Simulation summary

Formula	Space group	Case	Method	Remark	Result
monoclinic ZrO2	P2_1/c	Ta_{Zr}–Sr_{Zr}, lowest-energy configuration for each charge state	HSE06 hybrid DFT	not checked against measurements	ΔV_rel (q = -2, EF = EV) 10.1 Å³; relaxation volume for q = -2, EF at the CBM 11.2 Å³
C2H6 adsorbed on Ge(100)-(2×1), with one OH and one H on each dimer, and every OH on the same side of the row	-	coverage 0.78 per nm², intact	r2SCAN+rVV10	-	E_def,surf 0.04 eV; distortion energy of the adsorbate, E_dist,ads 0.01 eV; interaction energy (E_int) of the distorted fragments, adsorbate and surface -0.29 eV; nonlocal dispersion contribution to the adsorption energy -0.19 eV
dissociation of adsorbed CH3OH into adsorbed CH2OH and H on Cl-precovered Mo(110) (5.3 Cl atoms per nm²)	-	slab area 1.12 × 10⁻¹⁴ cm² per cell	harmonic transition-state theory on RPBE//rev-vdW-DF2	the barrier may be too high, as the path starts above the reactants' lowest state	base-10 logarithm of the forward reaction rate constant in s⁻¹ at 200 °C 2.3; base-10 logarithm of the forward reaction rate constant in s⁻¹ at 300 °C 4.2; base-10 logarithm of the forward reaction rate constant in s⁻¹ at 400 °C 5.4
the reaction SiH2Cl2* → SiH2Cl* + Cl* on Si-terminated IrSi(011) (axes b < a < c) precovered with 4.4 PF3 per nm²	-	1.57 nm² cell	harmonic transition-state theory on r2SCAN+rVV10//rev-vdW-DF2	the same calculation in rev-vdW-DF2 missed its lab check on clean surfaces' barriers	base-10 logarithm of the forward reaction rate constant in s⁻¹ at 200 °C 4.0; base-10 logarithm of the forward reaction rate constant in s⁻¹ at 300 °C 5.2; base-10 logarithm of the forward reaction rate constant in s⁻¹ at 400 °C 6.0; lg(k_rev/s⁻¹) at 300 °C, site-normalised, unit coverages -1.6; log10 of the reactive uptake coefficient at 300 °C, excluding site blocking by the layer -7.8
wurtzite AlN alloyed with Ca and Ge at 4.17% and 4.17% of the cation sites, respectively	-	zero stress, single Al44Ca2Ge2N48 SQS, homogeneous polarization switching via the nonpolar h-BN-like phase	HSE06 on r2SCAN+rVV10 geometries	-	calculated Eg (at the transition state) 3.84 eV
hydroxylated anatase TiO2(001) with 4.7 terminal OH/nm²	-	reaction OH* + tBuOH → OtBu* + H2O (surface group's replacement), slab model with a 1.28 nm² lateral cell	r2SCAN+rVV10	-	TS distance between the H and O atoms that become bonded 1.25 Å; TS distance between the Ti and O atoms that become bonded 1.93 Å; R(O-H) in the transition-state geometry, bond broken 1.16 Å; R(Ti-O) in the transition-state geometry, bond broken 2.48 Å; lower bound on the imaginary vibrational wavenumber of the transition state 686 1/cm
cubic Y2O3	Ia-3	N_{O}–N_{O}, charge +2, spin 1, about C2 symmetry, nucleus: O with 4 Y at 2.18 to 2.37 Å, 3.45 Å from the atom with the most spin, mean of 2 alike	r2SCAN on HSE06 geometries	in a test radical the isotropic part was over 25% off the all-electron value	¹⁷O A_iso -0.97 MHz; ¹⁷O anisotropic HFCC A_aniso (A∥ = A_iso + 2A_aniso) -0.73 MHz
Nb	Im-3m	Pd on Nb's site at the 1/2⟨111⟩ screw dislocation, Burgers vector 1/2⟨111⟩, line along ⟨111⟩, one defect per 8.5 Å of line	DFT (PBEsol)	-	dNN(Pd) at the dislocation core 2.77 Å; net charge of Pd at the dislocation core from Löwdin population analysis 0.33 e; distance of the lowest-energy site from the dislocation core centre 8.9 Å; Voronoi excess volume of its most favourable core site before segregation -0.6 %
PH3 adsorbed on hydroxylated α-quartz SiO2(10-10) (7.6 vicinal SiOH nm⁻²)	-	molecular adsorbate, areal density 0.76 nm⁻²	rev-vdW-DF2//r2SCAN+rVV10	the same calculation in r2SCAN+rVV10 missed its lab check	E_slab+ads − E_slab − E_ads,free -0.29 eV
rhombohedral YOF	R-3m	interstitial Ni	r2SCAN with HSE06 band edges	a lower state may be missing	lowest thermodynamically stable charge state -2 e
aqueous cleavage of the Ge-O bond of Ge(GeH3)(OH)2-OGeH3 (a cluster model of germanium's native oxide) by H2O2 (keeping its O-O bond)	-	associative alternative to the lowest reaction path identified, at 1 M etchant with 3 more explicit waters	ωB97M-V/C-PCM//B3LYP-D4	this method missed its lab check	Gibbs free energy barrier at 25 °C (largest rise from the reactants or any preceding minimum) 88.8 kJ mol⁻¹
InGaZnO4 (amorphous, surface OH: 6.9 nm⁻²)	-	band of the symmetric Si-Cl stretch of Cl bonded to Si (mixed with the skeletal bend at Si bonded to Cl, two O and Si; one mode per cell) at the reacting site after the step O-H* + O-Si(SiCl3)Cl2* → (O)2Si(SiCl3)Cl* + HCl (earlier: Si2Cl6 binds at O-H and loses Cl as HCl; SiCl3 = trichlorosilyl), computational cell 1.2 nm² in area	rev-vdW-DF2	not checked against measurements; one small patch, and a learned potential made the glass; the product may have lower forms; less sure, as it couples to atoms that were held	infrared intensity per cell for polarization perpendicular to the surface 24 km/mol
an extra C atom in amorphous Al60Ti40	-	mean over cells	r2SCAN meta-GGA	not checked against measurements; a learned potential made the glass	ΔE_ZPE for the activation energy of diffusion -0.03 eV
cleavage of SiH3Cl* into SiH3* + Cl* on a NbSi2(10-12) slab terminated by Si and pre-covered by 7.8 CH3 per nm²	-	slab area 1.53 × 10⁻¹⁴ cm² per cell	harmonic transition-state theory on r2SCAN+rVV10//rev-vdW-DF2	the same calculation in rev-vdW-DF2 missed its lab check on clean surfaces' barriers; the surface itself rearranges; the layer rearranges into a higher form than its reference, and a lower one may exist; the barrier may be too high, as the path starts above the reactants' lowest state; may include a further rebuilding of the surface; the barrier may be too low, as DFT didn't follow the whole path	base-10 logarithm of the forward reaction rate constant in s⁻¹ at 200 °C 2.9; base-10 logarithm of the forward reaction rate constant in s⁻¹ at 300 °C 4.6; base-10 logarithm of the forward reaction rate constant in s⁻¹ at 400 °C 5.8; lg(k_rev/s⁻¹) at 300 °C, site-normalised, unit coverages 1.7
GaAs:Sb (F-43m, N_Sb = 6.9×10²⁰ cm⁻³, 3.12% of As sites)	-	neutral dopants in a periodic supercell, undoped r2SCAN lattice parameters, without SOC	LAK on r2SCAN geometries	the same calculation in HSE06 missed its lab check	calculated doping-induced band gap change between the host-like band edges -0.026 eV
orthorhombic Si2N2O	Cmc2_1	P_{Si}–F_{O}, charge -1, spin 1/2, about C1 symmetry, nucleus: Si with 1 O at 1.63 Å and 3 N at 1.71 to 1.75 Å, 3.09 Å from the atom with the most spin	DD-PBE0 on HSE06 geometries	this charge is never the stable one	integrated spin magnetization in the atom's Voronoi volume 0.020 electrons
the gas-phase dissociation GeMe2(iPr) → GeMe2 + iPr	-	-	CCSD(T)//ωB97X-D3(BJ)	not checked against measurements; a structure keeps a stray imaginary mode	bond dissociation energy at 0 K 1.83 eV
pristine AlN (10-10) facet	-	C atom (in C4H12N2Sn; bonded to 3 H and N; C-N 1.47 Å; one of 2 alike) of reacted Sn(NMe2)4 (split into C4H12N2Sn (on Al and N), C2H6N (on Al and N) and C2H6N (on Al)), adsorbed at an areal density of 0.59/nm²	r2SCAN+rVV10	other products may be lower	d_min(C–H) 1.09 Å; largest bonded C–H distance 1.10 Å; vertical distance above the highest heavy atom of the adsorbate-free surface 2.9 Å
CH3CH(CH2)N on Co/Si-terminated CoSi2(110)	-	-	RPBE//rev-vdW-DF2	the same calculation in rev-vdW-DF2 missed its lab check	energy of formation from CH4(g), NH3(g) and H2(g) 3.17 eV
monoclinic HfO2	P21/c	In on Hf's site next to interstitial Cu, in its lowest form at each charge	HSE06 hybrid DFT	not checked against measurements	lowest principal value of the elastic dipole tensor for q = +2, EF = E_VBM (positive = expansive) 7.2 eV; elastic dipole P_mid (intermediate eigenvalue, positive for outward expansion of the crystal), charge +2, EF = VBM 12.3 eV; elastic dipole tensor, max. principal value (q = +2, EF at VBM, > 0 for expansion) 16.1 eV
layered hexagonal (held flat) AlN with Ca on 8.33% of the cation sites and Zr on 8.33% of the cation sites	-	clamped to the wurtzite phase's (0001) plane at -2% biaxial strain, one quasi-random Al40Ca4Zr4N48 cell	r2SCAN+rVV10	-	effective CN of Al 3.3; average bond length of Al 1.797 Å; effective CN of Ca 4.2; average bond length of Ca 2.149 Å; effective CN of Zr 4.0; average bond length of Zr 2.020 Å
intact O2 molecule in the interstitial space of amorphous In–Ga–Zn oxide (In/Ga/Zn = 2/1/3)	-	at a site beside a void where it rests at charge 0 as a triplet O2 molecule, O–Zn bonds of 2.28 Å and 2.19 Å, Fermi level at the conduction band minimum, against O2 gas	DD-PBE0	a learned potential made the glass; not checked against measurements, and a related check on crystals missed; without dispersion; one site in one model	defect formation energy, q = -1 0.07 eV; defect formation energy, q = -2 -0.77 eV
GeSe2 with an amorphous structure	-	reaction Se-Se + H2S → Se-SH + H-Se of one molecule with one Se-Se bond, one 2.34 Å site chosen for a low transition-state energy, attacked Se having 1 Se and 1 Ge nearest neighbours, leaving Se having 1 Se and 1 Ge, at an angle of 102° to the bond	r2SCAN+rVV10	this method missed its lab check on reaction energies; a learned potential made the glass	energy of reaction from the separated gas molecule and glass, negative when energetically favored 0.66 eV
amorphous In-Zn oxide (In:Zn = 2:1)	-	Zn atom (bonded to 4 O; to 5 O without the defect; 2.31 Å from the defect) at an O vacancy (charge +2; the missing O was bonded to 4 In and 1 Zn; nearest metals Zn at 2.3 Å, In at 2.4 Å, In at 2.4 Å, In at 2.5 Å and In at 2.8 Å)	r2SCAN meta-GGA	such values missed their lab check; a learned potential made the glass; includes a lasting rearrangement of the glass	⁶⁷Zn quadrupole coupling C_Q (eQV_zz/h) -10.0 MHz; electric-field-gradient (EFG) asymmetry η 0.61
tetragonal GaAlSb2	P-4m2	Cr_{Al}, ordered alloy	HSE06 hybrid DFT	a charge may not be stable; this method missed its lab check	most positive stable charge state 1 e; lowest thermodynamically stable charge state -2 e
hydrogen-covered (000-1) face of 4H-SiC with bilayer-high surface steps	-	reaction H(g) + H* → H2(g) (abstraction by a radical) at a surface Si atom at a step's edge, slab model with a 2.62 nm² lateral cell	ωB97M-V//r2SCAN+rVV10 with a CCSD(T) cluster correction	not checked against measurements	energy of reaction between isolated reactants and isolated products -0.62 eV; energy of reaction from isolated reactants to adsorbed products, before any product desorbs -0.70 eV; E_des (product) 0.08 eV
Si(100)-(2×1) slab with one OH at the same end of every dimer in a row and one H at the opposite end	-	C atom (in C16H41HfN4; bonded to 2 H, N and C; one of 8 alike) of reacted Hf(NEt2)4 (turned into C16H41HfN4 (with H from the slab, on O)), adsorbed at an areal density of 0.42/nm²	r2SCAN on r2SCAN+rVV10 geometries	the surface is metastable, as it has a lower form; other products may be lower	ground-state partial charge on C from Bader analysis 0.40 e; Bader charge of C with the core hole (hole charge included) -0.73 e; number of electrons gained by the adsorbate on core-hole formation from Bader analysis, which overestimates the charge transfer 0.11; full span of initial-state C 1s XPS shifts within the set of like atoms (highest − lowest) 0.46 eV
an O dangling bond (backed by two Al) near the interface of amorphous Al2O3 on monolayer MoS2	-	1.3 Å into the amorphous Al2O3 from interface 1	r2SCAN+rVV10	one site in one model; shallow levels aren't counted; the defect moves or rebonds away from this site; includes a wider rearrangement of the stack; its depth differs with its charge	lowest-energy charge state when the Fermi level lies at the monolayer MoS2 valence-band edge 1 e; equilibrium charge state (EF at the 1L-MoS2 CBM) -1 e
interstitial H in amorphous In-Mg-O with an In/Mg atomic ratio of 5/1	-	mean value over samples	HISS	a learned potential made the glass; the activation energy is too high, to judge by measurements on In-Ga-Zn oxides	activation energy for long-range migration out of the deepest trap site, charge +1 1.39 eV
α-Ga2O3	-	Cu_{Ga}, charge state 0, 2 unpaired spins, defect concentration 1e20 cm⁻³, isotropic average	PBEsol (partly with r2SCAN force constants) + T-matrix and Boltzmann transport	the same calculation in r2SCAN missed its lab check; leaves out scattering by the defect's spin or reorientation	lattice thermal conductivity at 300 K with defect scattering from the mass difference only 15.2 W m-1 K-1; lattice thermal conductivity κL at 300 K including only the force-constant perturbation of the defect 15.0 W m-1 K-1
In-Ga-Zn oxide (amorphous, 1:4:1 metal atomic ratio)	-	Ga atom (bonded to 4 O; 3.38 Å from the defect) at interstitial H (charge -1; as a hydroxyl; nearest metals Ga at 2.4 Å, In at 2.7 Å, Ga at 3.0 Å, Ga at 3.3 Å and Ga at 3.4 Å)	r2SCAN meta-GGA	not checked against measurements; a learned potential made the glass; metals trap two of the electrons, and in HSE06 such forms are almost never as stable as charge +1; includes a lasting rearrangement of the glass; without the cell's charged background, about 0.2 eV higher per unit of positive charge; with the core hole its sign may differ	initial-state chemical shift of the Ga 1s binding energy from its mean in the defect-free film 0.00 eV; initial-state gallium 1s core-electron binding energy minus that of the same atom without the defect 0.12 eV
gaseous Zr(NH2)3Cl	-	-	ωB97X-D3(BJ)	-	μ_tot 2.96 D